First-principles data

We ran r2SCAN on r2SCAN+rVV10 geometries on a freestanding (101)-oriented tetragonal HfO2 (P42/nmc) thin film with a thickness of 6 cation layers (indexed on a 3.6 × 3.6 × 5.2 Å cell, 1×2 cell, bare, doped with 2 La for Hf and 1 O vacancy per 89 Å² cell, dopants in the outermost cation layer) (remark: the same calculation in r2SCAN+rVV10 missed its lab check; the doped film is only metastable; the doped film is only metastable with the dopants in the middle) and found that its E_seg(La) relative to mid-slab sites (negative if the segregated site is preferred) is -1.881 eV per La.